Calculated properties

* reaction of RhCl(CO)2 with N2H4 to form Rh(NH2NH)(CO)2 and HCl in the gas phase: ωB97M-V//ωB97X-D3(BJ) (remark: this method missed its lab check on transition metals' reaction enthalpies) reaction enthalpy at 298 K -4.6 kJ/mol, Gibbs energy of reaction at 100 °C and 1 bar 6.1 kJ/mol, Gibbs energy of reaction at 200 °C and 1 bar 8.7 kJ/mol, Gibbs energy of reaction at 300 °C and 1 bar 11.2 kJ/mol, Gibbs energy of reaction at 400 °C and 1 bar 13.5 kJ/mol
* the gas-phase reaction ZrEt4 → ZrHEt3 + C2H4: CCSD(T)//PBE0-D3(BJ) (remark: not checked against measurements) reaction enthalpy at 298 K 113.7 kJ/mol